Computed values

Q: What does r2SCAN+rVV10 give for Rb$_2$TeI$_4$ [I4/mmm, tetragonal]?
A: The conduction-band density-of-states effective mass is 2.3 m₀, the effective density of states for electrons at room temperature is 8.7e+19 per cm³, the energy separation between the two lowest conduction bands is 0.87 eV, the hole effective mass m$_h$* is 4.4 m₀, the DOS effective mass m*$_{DOS}$ (holes) is 7.5 m₀ and the effective density of states in the valence band at room temperature is 5.1e+20 per cm³.

Task: estimate the HSE06 result for Ca3Mn2Si3O12 [I41/a].
Answer: calculated bandgap energy 2.97 eV

Q: What does r2SCAN+rVV10 give for AgTi$_2$Te$_4$ [P2/m, monoclinic]?
A: The density of states at the Fermi level with spin-orbit coupling is 0.51 per eV per atom.

Task: estimate the r²SCAN result for KRhPaS$_3$ [Cmcm, orthorhombic].
Answer: density of states at the Fermi level with spin-orbit coupling 0.16 per eV per atom

Q: What does r2SCAN+U give for MgCrSF$_5$ [P$\bar{1}$, triclinic]?
A: The energy offset ΔE to the next same-spin valence band is 0.75 eV.

Task: estimate the r²SCAN result for copper sulphate (CuSO$_4$) [P$\bar{4}$2c, tetragonal].
Answer: hole eff. mass (ab plane) 4.7 m₀ and effective hole mass along the crystallographic c axis 4.8 m₀

Q: What does r²SCAN give for W3MoAl [C2/m]?
A: The optical absorption per unit volume of a small spherical particle in water between 400 and 700 nm is 8.0 μm²/μm³ and the optical absorption per unit volume of a small spherical particle in water between 700 and 1350 nm is 3.2 μm²/μm³.

Task: estimate the r2SCAN+rVV10 result for LaMg$_5$Sb$_4$ [P$\bar{3}$m1, trigonal].
Answer: per-atom electron population of the occupied La(5d) states 2.3, barycentre of the filled part of the La 5d band referenced to the Fermi energy -2.85 eV, per-atom electron population of the occupied La(4f) states 0.2, barycentre of the filled part of the La 4f band referenced to the Fermi energy -2.26 eV, per-atom electron population of the occupied Sb(5s) states 1.7 and barycentre of the filled part of the Sb 5s band referenced to the Fermi energy -10.28 eV

Q: What does r2SCAN+rVV10 give for BaAu$_2$GeTe$_2$S$_2$ [C2, monoclinic]?
A: The mean atomic volume is 29.1 Å³ per atom.

Task: estimate the r²SCAN result for AgMgF$_4$ [P2$_1$/c, monoclinic].
Answer: average Bader volume per Ag atom 15.1 Å³, average Bader volume per Mg atom 4.5 Å³ and average Bader volume per F atom 13.8 Å³

Q: What does r2SCAN + SOC give for Ba8EuB6N12 [Pm-3m]?
A: The spin magnetisation is 0.16 T.

Task: estimate the r²SCAN result for LaNiGe [I4$_1$md, tetragonal].
Answer: per-atom electron population of the occupied La(5d) states 2.1, barycentre of the filled part of the La 5d band referenced to the Fermi energy -2.37 eV, per-atom electron population of the occupied La(4f) states 0.2, barycentre of the filled part of the La 4f band referenced to the Fermi energy -1.49 eV, per-atom electron population of the occupied Ni(3d) states 8.9 and barycentre of the filled part of the Ni 3d band referenced to the Fermi energy -1.77 eV